According to HSE06 with r²SCAN's spin-orbit shift, CdBr2 on Mo0.25W0.75Se2 has a theoretical lower sheet's gap of 1.74 eV and a theoretical upper sheet's gap of 4.38 eV.
According to HSE06 with r²SCAN's spin-orbit shift, Ca(OH)2 on MoO3 (remark: unreliable, as it has next to no gap) has a theoretical lower sheet's gap of 3.04 eV and a theoretical upper sheet's gap of 5.13 eV.
At the HSE06 with r²SCAN's spin-orbit shift level, a bilayer with gallium germanium telluride on top of zirconium nitride chloride shows a theoretical lower sheet's gap of 2.88 eV and a theoretical upper sheet's gap of 1.58 eV.
At the HSE06 with r²SCAN's spin-orbit shift level, a bilayer with gallium(II) sulfide on top of tungsten ditelluride shows a theoretical lower sheet's gap of 1.14 eV and a theoretical upper sheet's gap of 3.30 eV.
According to HSE06 with r²SCAN's spin-orbit shift, a bilayer with cadmium chloride on top of zirconium nitride bromide has a theoretical lower sheet's gap of 2.58 eV and a theoretical upper sheet's gap of 5.39 eV.
At the HSE06 with r²SCAN's spin-orbit shift level, GaSe on HfNBr shows a theoretical lower sheet's gap of 2.97 eV and a theoretical upper sheet's gap of 2.98 eV.
At the HSE06 with r²SCAN's spin-orbit shift level, a bilayer with molybdenum sulfide selenide on top of lead iodide shows a theoretical lower sheet's gap of 2.54 eV and a theoretical upper sheet's gap of 1.94 eV.
At the HSE06 with r²SCAN's spin-orbit shift level, CH on PtTeS (remark: unreliable, as it has next to no gap) shows a theoretical lower sheet's gap of 1.23 eV and a theoretical upper sheet's gap of 4.32 eV.
According to HSE06 with r²SCAN's spin-orbit shift, a bilayer with molybdenum disulfide on top of Mo0.75W0.25Te2 has a theoretical lower sheet's gap of 1.33 eV and a theoretical upper sheet's gap of 2.07 eV.
At the HSE06 with r²SCAN's spin-orbit shift level, a bilayer with lead(II) oxide on top of molybdenum disulfide shows a theoretical lower sheet's gap of 2.07 eV and a theoretical upper sheet's gap of 3.56 eV.
According to HSE06 with r²SCAN's spin-orbit shift, HfNI on MoSeTe has a theoretical lower sheet's gap of 1.59 eV and a theoretical upper sheet's gap of 1.37 eV.
According to HSE06 with r²SCAN's spin-orbit shift, a bilayer with calcium iodide on top of zirconium trisulfide has a theoretical lower sheet's gap of 2.01 eV and a theoretical upper sheet's gap of 4.65 eV.
According to HSE06 with r²SCAN's spin-orbit shift, ZrSe3 on HgI2 has a theoretical lower sheet's gap of 2.56 eV and a theoretical upper sheet's gap of 1.22 eV.
According to HSE06 with r²SCAN's spin-orbit shift, a bilayer with PtSeTe on top of ZrSSe (remark: unreliable, as it has next to no gap) has a theoretical lower sheet's gap of 1.38 eV and a theoretical upper sheet's gap of 1.13 eV.
At the HSE06 with r²SCAN's spin-orbit shift level, a bilayer with molybdenum sulfide selenide on top of hafnium diselenide shows a theoretical lower sheet's gap of 1.13 eV and a theoretical upper sheet's gap of 1.94 eV.
According to HSE06 with r²SCAN's spin-orbit shift, ZrSe3 on PdS2 has a theoretical lower sheet's gap of 2.21 eV and a theoretical upper sheet's gap of 1.22 eV.
At the HSE06 with r²SCAN's spin-orbit shift level, a bilayer with tin monoxide on top of tungsten disulfide shows a theoretical lower sheet's gap of 2.04 eV and a theoretical upper sheet's gap of 3.96 eV.
At the HSE06 with r²SCAN's spin-orbit shift level, a bilayer with scandium oxybromide on top of MgPSe3 shows a theoretical lower sheet's gap of 3.04 eV and a theoretical upper sheet's gap of 4.83 eV.
According to HSE06 with r²SCAN's spin-orbit shift, a bilayer with tungsten sulfoselenide on top of tungsten diselenide has a theoretical lower sheet's gap of 1.72 eV and a theoretical upper sheet's gap of 1.90 eV.
According to HSE06 with r²SCAN's spin-orbit shift, WSe2 on MoTe2 has a theoretical lower sheet's gap of 1.37 eV and a theoretical upper sheet's gap of 1.72 eV.
At the HSE06 with r²SCAN's spin-orbit shift level, a bilayer with HfSSe on top of platinum disulfide shows a theoretical lower sheet's gap of 2.62 eV and a theoretical upper sheet's gap of 1.41 eV.
At the HSE06 with r²SCAN's spin-orbit shift level, MoSeS on MoSeTe shows a theoretical lower sheet's gap of 1.59 eV and a theoretical upper sheet's gap of 1.94 eV.
According to HSE06 with r²SCAN's spin-orbit shift, a bilayer with WSeTe on top of PbFI has a theoretical lower sheet's gap of 2.77 eV and a theoretical upper sheet's gap of 1.49 eV.
At the HSE06 with r²SCAN's spin-orbit shift level, a bilayer with magnesium chloride on top of tungsten diselenide shows a theoretical lower sheet's gap of 1.72 eV and a theoretical upper sheet's gap of 7.44 eV.
At the HSE06 with r²SCAN's spin-orbit shift level, MoSeTe on PtS2 shows a theoretical lower sheet's gap of 2.62 eV and a theoretical upper sheet's gap of 1.59 eV.
According to HSE06 with r²SCAN's spin-orbit shift, PtS2 on HfNI has a theoretical lower sheet's gap of 1.37 eV and a theoretical upper sheet's gap of 2.62 eV.
According to HSE06 with r²SCAN's spin-orbit shift, GaTe on Mo0.75W0.25Te2 has a theoretical lower sheet's gap of 1.33 eV and a theoretical upper sheet's gap of 2.11 eV.
At the HSE06 with r²SCAN's spin-orbit shift level, a bilayer with CH on top of zirconium nitride iodide shows a theoretical lower sheet's gap of 1.17 eV and a theoretical upper sheet's gap of 4.32 eV.
According to HSE06 with r²SCAN's spin-orbit shift, a bilayer with ZrSeS on top of tin selenide (remark: unreliable, as it has next to no gap) has a theoretical lower sheet's gap of 1.51 eV and a theoretical upper sheet's gap of 1.38 eV.
According to HSE06 with r²SCAN's spin-orbit shift, phosphorene on InSe has a theoretical lower sheet's gap of 2.39 eV and a theoretical upper sheet's gap of 1.55 eV.
At the HSE06 with r²SCAN's spin-orbit shift level, a bilayer with MoTeS on top of WSTe (remark: unreliable, as it has next to no gap) shows a theoretical lower sheet's gap of 1.65 eV and a theoretical upper sheet's gap of 1.49 eV.
At the HSE06 with r²SCAN's spin-orbit shift level, LaOBr on SbI3 shows a theoretical lower sheet's gap of 2.42 eV and a theoretical upper sheet's gap of 5.54 eV.